Simulation summary

[r²SCAN+rVV10] Rb₆Cl₅ in C2/m, No. 12: total magnetic moment per atom = 0.0 μB/atom
[r²SCAN+rVV10] K2NpI2Cl4 in C2/m: total magnetic moment per atom = 0.0 μB/atom
[r2SCAN meta-GGA] Pu₃AlTl₂O₁₂ in C2/m, No. 12: total magnetic moment per atom = 0.0 μB/atom
[r2SCAN meta-GGA] BaVS3 in Cc: total magnetic moment per atom = 0.2 μB/atom
[r²SCAN+U+rVV10] MnAg₃Br₂Cl₆ in P1̄, No. 2: total magnetic moment per atom = 0.3 μB/atom
[r²SCAN+U] MnNa₆F₁₂ in P1̄, No. 2: total magnetic moment per atom = 0.1 μB/atom
[r2SCAN meta-GGA] Ca₆Ge₂N in P2₁/c, No. 14: total magnetic moment per atom = 0.0 μB/atom